## α-cristobalite SiO2(101) with 4.9 single silanols per nm², Cl atom (in C3H9ClSbSiTe; bonded to Sb) of the adsorbed product of the step O-SbCl2* + Te(SiMe3)2 → O-SbCl(Te(SiMe3))* + SiMe3Cl (earlier: SbCl3 binds at O-H and loses Cl as HCl), coverage 0.61 per nm²
r2SCAN on r2SCAN+rVV10 geometries results
remark: the product may have lower forms
initial-state Bader charge of Cl (no core hole): -0.59 e